Simulation summary

binary-encounter-Bethe (BEB) theory on G0W0 levels//ωB97X-D3(BJ) predicts that gaseous InH2(OH) (name: dihydrido(hydroxo)indium) (remark: not checked against measurements) has a total electron-impact ionization cross section at 100 eV of 7.17 Å², a total electron-impact ionization cross section at 200 eV of 6.07 Å², a total electron-impact ionization cross section at 500 eV of 3.81 Å² and a total electron-impact ionization cross section at 1000 eV of 2.39 Å². rev-vdW-DF2 predicts that Ir(EtCp)(CO)2 adsorbed on Ir(111) precovered with 1.9 (EtCp) per nm² (supercell area of 1.61 nm²) (remark: an adsorbate's ring lies on the surface, and has nearly left its metal) has a net Bader charge of the adsorbate of -0.57 e, an adsorption-induced work function shift Δφ of 0.28 eV and a largest harmonic frequency of the adsorbed species of 3054 cm-1. r2SCAN ΔSCF predicts that a Ga atom (neighbours O at 1.85, 1.89, 1.97 and 2.18 Å; H at 1.67 Å; nearest metal In at 3.05 Å; 1.67 Å from the defect) at an O vacancy holding one H (charge +1; as H on metal; the missing O was bonded to 1 In, 1 Ga and 1 Zn; nearest metals Ga at 1.7 Å, In at 2.0 Å, Zn at 3.2 Å, Ga at 3.2 Å and In at 3.7 Å) in amorphous 3:2:1 indium-gallium-zinc oxide (remark: not checked against measurements; a learned potential made the glass; includes a lasting rearrangement of the glass; without the cell's charged background, about 0.2 eV higher per unit of positive charge) has a Ga 2p core-level binding energy shift relative to the Ga average in the defect-free film of 0.33 eV. ωB97X-D3(BJ) gives gaseous triplet Cu(C2H5)I2 (remark: a species has a lower, rearranged form; a species is a high-lying triplet, not what would really form) a μ_tot of 4.60 D. r2SCAN ΔSCF gives an O atom (of a hydroxyl; neighbours Ga at 1.87 Å (which has 4 O), Ga at 2.20 Å (5 O), Ga at 2.31 Å (5 O); H at 1.008 Å; 1.01 Å from the defect) at interstitial H (charge +1; as a hydroxyl; nearest metals Ga at 2.2 Å, Ga at 2.4 Å, Ga at 2.7 Å, Ga at 2.7 Å and Ga at 2.8 Å) in amorphous In-Ga oxide (In:Ga = 1:2) (remark: a learned potential made the glass; includes a lasting rearrangement of the glass; without the cell's charged background, about 0.2 eV higher per unit of positive charge) an O 1s core-level binding energy shift relative to the O average in the defect-free film of 1.05 eV. HISS predicts that the Ge-vacancy pair (GeAl–VN) in wurtzite AlN in P63mc, hexagonal (net spin moment: 0 μB for charge +2, 1 μB for charge +1) (remark: such values missed their lab check) has a PL FWHM (0 K, electron capture, initial charge +2) of 0.51 eV and a full width at half maximum of the emission band at 0 K for hole capture at charge +1 of 0.51 eV. DFT-r2SCAN predicts that a Zn atom (bonded to 4 O; 2.08 Å from the defect) at an O vacancy (charge +2; the missing O was bonded to 4 Zn; nearest metals Zn at 2.1 Å, Zn at 2.6 Å, Zn at 2.7 Å, Zn at 2.8 Å and Zn at 3.4 Å) in a-GaZnO (Ga:Zn = 1:5) (remark: such values missed their lab check; a learned potential made the glass) has a ⁶⁷Zn quadrupole coupling C_Q (eQV_zz/h) of 36.0 MHz and a quadrupolar asymmetry of 0.58. DFT-r2SCAN gives an O atom (bonded to 2 Ga and 1 Zn at 1.81 to 1.90 Å) in a-GaZnO (Ga:Zn = 5:1) (quenched structure 6, no defects) (remark: such values missed their lab check; a learned potential made the glass) a ¹⁷O QCC (C_Q) of 5.99 MHz and a quadrupolar asymmetry of 0.60. PBEsol + harmonic transition-state theory on rescaled r2SCAN geometries and vibrations gives interstitial B (B_i) diffusion in Ta4N5 in I4/m, tetragonal (direction of minimum diffusivity, lying in the (001) plane) (remark: not checked against measurements; the barrier for three-dimensional diffusion is at rougher settings; one hop wasn't confirmed by a DFT saddle, so a barrier may be higher; a lower path may have been missed; most of the impurity would be trapped at vacancies, so a measured diffusivity would be lower) a common logarithm of the diffusion constant in m² s⁻¹ at 100 °C of -55.8, a common logarithm of the diffusion constant in m² s⁻¹ at 400 °C of -33.7, a common logarithm of the diffusion constant in m² s⁻¹ at 800 °C of -23.5, an effective activation energy of diffusivity, −kB d(ln D)/d(1/T), at 400 °C of 3.67 eV and a common logarithm of the diffusion frequency factor D₀ in m²/s at 400 °C of -6.2. a mean-field microkinetic model on optB88-vdW//rev-vdW-DF2 (worse than guessing on published processes) predicts that thermal ALD of Ru on Ru(0001) from Ru(hfac)2(CO)2, then chd (doses: 10 Pa for 2 s then 100 Pa for 10 s, with 5 s purges, chd: 1,3-cyclohexadiene, hfac: hexafluoroacetylacetonate) (remark: this model missed its lab check; the model has no sink for the precursor's carbon, so any that stays limits growth; no growth of Ru, with solid C favoured; that may be false, as this functional puts deposition too far uphill) has a net Ru deposition per ALD cycle at 100 °C of 0.011 atoms/nm², a net Ru deposition per ALD cycle at 200 °C of 0.00 atoms/nm², a net Ru deposition per ALD cycle at 300 °C of 0.00 atoms/nm² and a net Ru deposition per ALD cycle at 400 °C of 0.00 atoms/nm². r2SCAN+rVV10 with HSE06 band edges predicts that Fe on Ga's site in GaAlSb2 in P-4m2 (an ordered alloy) (remark: such peaks were too low in GaN; this method missed its lab check on levels) has a PL peak position for radiative electron capture by the 0 charge state of 0.51 eV. rev-vdW-DF2//r2SCAN+rVV10 gives hydroxylated MgO(111) carrying 13.1 bridging OH per square nanometre, with adsorbed O2 (molecular adsorption, coverage 1.09 nm⁻²) (remark: not checked against measurements; the gap nearly closes, so it's sensitive to the cell and method) an adsorption energy E_ads (negative = exothermic) of -0.15 eV.